DFT results

monoclinic ordered CdS₀.₂₅Se₀.₅Te₀.₂₅ (#6) was studied in DFT (PBEsol) (remark: doubtful: the gap is so narrow that the bands may be inverted), where its electron effective mass equals 0.05 m_e.
Within PBEsol+D3(BJ), trigonal ordered Mg₀.₅Cd₀.₅S₀.₅Se₀.₅ (#156) (+1.2% uniaxial strain parallel to [112̄0]) is found to have a hole conductivity effective mass (directional harmonic mean) of 0.475 m_e.
hexagonal LiErTa (#194) was studied in PET-OMat-S (machine-learned potential), where its elastic stiffness c44 equals 20.39 GPa.
Within DFT-LDA, Ga2SeS (P-6m2) is found to have a formation energy of -0.63 eV per atom.
Within MACE-MPA-0 (machine-learned potential), trigonal Cd₂HgTe₃ (#156) (sheared by +0.75% between the [11̄00] and [112̄0] axes) is found to have an energy relative to the unstrained structure of 0.097 meV atom⁻¹ and a stress in shear of 0.112 GPa.
AgAlMo2O8 (P2) was studied in MACE-MPA-0 (machine-learned potential) (remark: without LO-TO splitting), where its highest optical phonon frequency at Γ equals 806 1/cm.
Within DFT (PBEsol), wurtzite silicon carbide (initialized in the wurtzite phase) is found to have a total energy with respect to the P63mc structure of 4.21 meV atom⁻¹.
Within MACE-MPA-0 (machine-learned potential), monoclinic Ru₃Co₅Si₈ (#8) is found to have a Voigt–Reuss–Hill shear modulus of 93.69 GPa and an E_Hill of 239.6 GPa.
Within rev-vdW-DF2, rhombohedral ordered Au₃Ga₀.₅Al₀.₅H₆ (#166) (external pressure of 1 GPa) is found to have a volumetric strain of -6.764 %.
tetragonal ordered InSb₀.₂₅As₀.₅P₀.₂₅ (#111) was studied in DFT (PBEsol), where its calculated E_gap equals 0.00 eV.
Within DFT (PBE), tetragonal CoCd₂Ga₂ (#141) is found to have a formation energy of 0.05 eV per atom.
Within DFT (PBEsol), Sr2TiSnO6 (P4/mmm) (-0.5% uniaxial strain along [100]) is found to have an energy relative to the unstrained structure of 0.285 meV atom⁻¹ and a σ_uniaxial (tensile > 0) of -1.270 GPa.
triclinic InGaAl₂S₅O (#1) ((001) biaxial strain, ε = +3%) was studied in DFT (PBEsol), where its V/N equals 19.6 Å³ per atom.
Within r2SCAN meta-GGA, tetragonal lutetium niobate (LuNbO₄) (#115) (external pressure of 16 GPa) (remark: doubtful) is found to have an electron effective mass of 0.64 m_e.
chalcopyrite copper indium diselenide (#122) ((110) biaxial strain, ε = +0.5%) was studied in DFT (PBE), where its energy relative to the unstrained structure equals 0.327 meV atom⁻¹ and its half-trace of the in-plane stress tensor (compression negative) equals 0.465 GPa.
cubic tungsten disulfide (WS₂) (#227) was studied in SevenNet-0 (machine-learned potential), where its formation energy equals -0.66 eV per atom. In experiments on WS2 (C7, P63/mmc), the formation enthalpy is -259.4 kJ/mol (298.15 K).